First-principles data

| Formula | Symmetry | Theory | Remark | Result |
|---|---|---|---|---|
| rhombohedral Mg2Mn2S3Se | R3m | PET-OMat-S (machine-learned potential) | not the ground state | C44 15.35 GPa; Poisson's ratio (Voigt–Reuss–Hill average) 0.353; longitudinal sound velocity v_l (polycrystalline) 5.160 km s⁻¹; v_t (polycrystal) 2.460 km s⁻¹; elastic Debye temperature θ_D 287.7 K |
| hexagonal ZrLiSi | P-6m2 | PET-OMAD-S (machine-learned potential) | - | C44 78.53 GPa; Poisson's ratio (Voigt–Reuss–Hill average) 0.199; longitudinal sound velocity v_l (polycrystalline) 6.542 km s⁻¹; v_t (polycrystal) 4.011 km s⁻¹; elastic Debye temperature θ_D 526.3 K |
| rhombohedral CaIrGaAl | R3m | PET-OMAD-S (machine-learned potential) | - | C44 19.41 GPa; Poisson's ratio (Voigt–Reuss–Hill average) 0.304; longitudinal sound velocity v_l (polycrystalline) 3.897 km s⁻¹; v_t (polycrystal) 2.066 km s⁻¹; elastic Debye temperature θ_D 251.0 K |
| tetragonal AlLa2 | P4/mmm | MACE-MPA-0 (machine-learned potential) | - | C44 32.25 GPa; Poisson's ratio (Voigt–Reuss–Hill average) 0.267; longitudinal sound velocity v_l (polycrystalline) 3.592 km s⁻¹; v_t (polycrystal) 2.026 km s⁻¹; elastic Debye temperature θ_D 214.7 K |
| tetragonal MgTaAu2 | I4/mmm | PET-OMat-S (machine-learned potential) | - | C44 66.11 GPa; Poisson's ratio (Voigt–Reuss–Hill average) 0.359 |
| hexagonal Mg6PtIn2 | P-62m | MACE-MPA-0 (machine-learned potential) | - | C44 19.70 GPa; Poisson's ratio (Voigt–Reuss–Hill average) 0.305; longitudinal sound velocity v_l (polycrystalline) 3.665 km s⁻¹; v_t (polycrystal) 1.940 km s⁻¹; elastic Debye temperature θ_D 231.2 K |
| AgAuGa2Se4 | I-4 | PET-OMat-S (machine-learned potential) | - | C44 11.45 GPa; Poisson's ratio (Voigt–Reuss–Hill average) 0.381; longitudinal sound velocity v_l (polycrystalline) 3.439 km s⁻¹; v_t (polycrystal) 1.509 km s⁻¹; elastic Debye temperature θ_D 171.9 K |
| YTa2Ge2 | I4/mmm | MACE-MPA-0 (machine-learned potential) | - | C44 71.14 GPa; Poisson's ratio (Voigt–Reuss–Hill average) 0.371 |